Compound & Space group & System & Theory & Remark & Result & measured \\
\hline
ordered SrCa2Sn0.5Ge0.5O & Cmmm & - & DFT (PBEsol) & - & highest Γ-point phonon frequency of the simulation cell 381.8 cm-1; alloy formation enthalpy from the P4/mmm parent compounds Sr6SnGeO2 and Ca6SnGeO2 21.43 meV per atom & - \\
AlMn2Sb & P2_1 & (001) face, d_slab = 4.9 Å & DFT (PBE) & - & net magnetic moment μ 1.54 μB/atom & - \\
HfTiO4 & P21212 & (010) surface, 7.6 Å film & r2SCAN meta-GGA & - & ⟨dNN⟩ 1.912 Å; slab thickness d between the centres of the outermost atoms 6.665 Å; shortest nearest-neighbor distance 1.804 Å & - \\
ZrSeTe & - & substitutional Bi on the Te site (Bi_Te) in a sheet, in-plane strain εxx = εyy = -2%, 25% Bi & DFT (PBE) & - & density of electronic states g(E) within roughly 0.4 eV on either side of the Fermi level 0.385 states/eV per atom & - \\
Pb2ZrTiO6 & Pm & N substituting for O (next to 1 Zr), 1 in 18 & DFT (PBE) & - & unit-cell edge length a 4.178 Å; cell parameter along the b axis 7.993 Å; lattice parameter c 4.312 Å; ⟨dNN⟩ at the dopant site 2.193 Å; per-atom volume change ΔV/V0 0.388 % & - \\
NbMoN2 & Pmm2 & neutral N interstitial, 32-atom cell & DFT (PBEsol) & - & density of electronic states g(E) within roughly 0.4 eV on either side of the Fermi level 0.349 states/eV per atom & - \\
cassiterite (tin(IV) oxide) & - & (110) face, d_slab = 10.1 Å & HSE06@PBE & - & ionization potential 8.59 eV & SnO2 (P42/mnm): ionisation energy = 7.9 eV (valence band maximum relative to vacuum) \\
PtZrSb2Br2 & Pm & - & DFT (PBE) & - & calculated band gap Eg 0.00 eV & - \\
3R-MoSSe & R3m & atomically thin sheet, layer count 2 & PBE+D3(BJ) & - & hole effective mass (harmonic mean over directions) 1.030 m_0 & - \\
GaMnNi2 & I4/mmm & (100) face, d_slab = 7.5 Å & r2SCAN meta-GGA & doubtful: it includes the strain energy of another functional's geometry & surface energy per unit area 1.93 J/m² & - \\
Ni2Fe3 & C2/m & (110) face, d_slab = 11.2 Å & DFT (PBEsol) & - & surface energy per unit area 2.58 J/m² & - \\
MnCrAs2 & - & (010)-cut slab, ~12 Å thick, indexed on the ordered crystal's axes, outermost Cr replaced by Fe & DFT (PBEsol) & doubtful & largest single-site spin moment (m_max) 2.051 μB & - \\
rutile vanadium(IV) oxide & P4_2/mnm & (001) face, d_slab = 4.3 Å & PBE+U & doubtful & CBM depth below vacuum 4.91 eV & - \\
Sr2H3I & P-3m1 & neutral H vacancy (12-fold site), 24-atom cell & r2SCAN meta-GGA & - & net μ_spin per cell 1 μB; largest single-site spin moment (m_max) 0.028 μB & - \\
Mo4Se5S3 & Cm & sheet, 2 layers & PBE+D3(BJ) & - & calculated minimum vertical band gap 1.449 eV & - \\
rhombohedral Sb & R-3m & (11-20) surface, 4.4 Å film & DFT (PBE) & - & ⟨dNN⟩ 2.891 Å; slab thickness d between the centres of the outermost atoms 1.815 Å; shortest nearest-neighbor distance 2.891 Å & - \\
AlGa2Sb3 & P3m1 & (11-20) face, d_slab = 4.4 Å & DFT (PBE) & - & calculated band gap Eg 1.08 eV & - \\
Cd4Te3Se & P-43m & - & bond-order (force field) & - & GH 17.70 GPa; E_VRH 46.35 GPa; alloy formation enthalpy from the F-43m parent compounds CdTe and CdSe 9.449 meV per atom; Poisson's ratio (Hill) 0.309; longitudinal acoustic velocity (polycrystalline average) 3.308 km/s; transverse sound velocity vt of the polycrystalline aggregate 1.739 km/s & - \\
Pb4Pt & Ccce & (001) face, d_slab = 6.7 Å & optB88-vdW & - & density of electronic states g(E) within roughly 0.2 eV on either side of the Fermi level 0.648 states/eV per atom & - \\
MoTiN2 & P-6 & - & DFT (PBE) & doubtful & density of electronic states g(E) within roughly 0.4 eV on either side of the Fermi level 0.235 states/eV per atom & - \\
ordered Ga0.25Sc0.75N & P-43m & neutral F interstitial defect (F_i), 32 atoms per supercell, pure elements as reference & SevenNet-l3i5+D3(BJ) (machine-learned potential) & - & ΔEf -2.25 eV & - \\
ordered SrHf0.5Zr0.5O3 & P4/mbm & neutral antisite Zr on the Hf sublattice (Zr_Hf), calculated in a cell of 40 atoms & DFT (PBEsol) & - & calculated largest energy gap near the Fermi level 3.738 eV; calculated ε(lowest unoccupied) − ε(highest occupied) 3.738 eV & - \\
NbW2VS8 & P3m1 & neutral antisite S on the W sublattice (S_W) (site 2 of 2), 36 atoms per supercell, pure elements as reference & PBE+D3(BJ) & - & ΔEf 5.45 eV & - \\
wurtzite InSb & P63mc & (10-10) surface, 8.1 Å film & HSE06 hybrid DFT & - & CBM depth below vacuum 3.69 eV & InSb (F-43m): electron affinity = 4.69 eV \\
VTaH & Cm & - & MACE-MPA-0 (machine-learned potential) & without LO-TO splitting & highest phonon wavenumber at q = 0 (without LO–TO splitting) 1345 cm-1 & - \\
NiCoGeSi & Pmc2_1 & (010) face, d_slab = 17.3 Å & r2SCAN meta-GGA & - & surface energy per unit area 2.29 J/m² & - \\
ZrTa2HfN2 & P4mm & - & DFT (PBE) & - & density of electronic states g(E) within roughly 0.4 eV on either side of the Fermi level 0.535 states/eV per atom & - \\
D023 ZrAl3 & I4/mmm & (100) surface, 8.0 Å film & DFT (PBE) & - & surface energy per unit area 1.69 J/m² & - \\
NbTiC2 & R-3m & neutral missing Nb atom (v_Nb), calculated in a cell of 28 atoms & r2SCAN meta-GGA & - & average outward displacement of the defect's nearest neighbors 0.069 Å; largest host-atom relaxation distance 0.077 Å & - \\
TaVC & P3m1 & - & DFT (PBEsol) & - & density of electronic states g(E) within roughly 0.2 eV on either side of the Fermi level 0.409 states/eV per atom; ⟨vF⟩ 2.517 10⁵ m/s & - \\
Ti3NbSi4 & Pmmm & - & DFT (PBEsol) & - & density of electronic states g(E) within roughly 0.4 eV on either side of the Fermi level 0.581 states/eV per atom & - \\
TiSiN2O & Cc & (010) face, d_slab = 5.8 Å & HSE06 hybrid DFT & - & calculated minimum vertical band gap 3.149 eV & - \\